Simulation summary

compound, space group, case, functional, E_f [eV/atom]
lithium zinc iodide (Li2ZnI4), #31, -, r²SCAN+rVV10, -1.06
YSb2O6, #162, -, GGA-PBEsol, -1.97
CdSbS2Br, C2/m, -, r²SCAN+D4, -0.65
ScAlC, #63, -, r²SCAN+rVV10, -0.62
Pb2C, #136, -, rev-vdW-DF2, 1.28
ThSnTe, #139, -, r²SCAN+rVV10, -1.16
RbNb(PO4)2, #15, -, r²SCAN, -2.60
CsRbPb2Br6, Pm, -, r²SCAN, -1.47
K2ZnO2, #72, -, HSE, -1.32
Ac2Zr3O9, P2/c, -, r²SCAN, -3.73
Ti2CN, #141, -, r²SCAN, -1.48
La2CI, #194, -, GGA-PBEsol, -0.74
In3Sn4P3Se4, #1, -, r²SCAN, -0.36
TaVP, #139, -, GGA-PBEsol, -0.83
Li3ScF6, #148, non-spin-polarized, r²SCAN, -3.59
SrLaInTe3, #44, -, HSE, -1.45